gaseous BCl3, 10 Pa in a N<sub>2</sub> background of 100 Pa | unimolecular rate theory on r2SCAN-D4//PBE0-D3(BJ) (remark: the same calculation in ωB97M-V missed its lab check on main-group rates) | upper-limit log10 k<sub>tot</sub> (k<sub>tot</sub> in s⁻¹), single-step unimolecular dissociation, all channels, 100 °C: -53.2 | upper-limit log10 k<sub>tot</sub> (k<sub>tot</sub> in s⁻¹), single-step unimolecular dissociation, all channels, 200 °C: -39.2 | upper-limit log10 k<sub>tot</sub> (k<sub>tot</sub> in s⁻¹), single-step unimolecular dissociation, all channels, 300 °C: -30.2 | upper-limit log10 k<sub>tot</sub> (k<sub>tot</sub> in s⁻¹), single-step unimolecular dissociation, all channels, 400 °C: -23.9
dissociative electron ionisation of an isolated (CF<sub>3</sub>)<sub>2</sub>C=CH<sub>2</sub> molecule into (CF<sub>3</sub>)<sub>2</sub>CCH⁺, atomic hydrogen and 2 outgoing electrons, parent molecule: hexafluoroisobutene | PBE0-D3(BJ)//ωB97X-D3(BJ) | minimum energy thermochemically required for the reaction at 0 K: 14.41 eV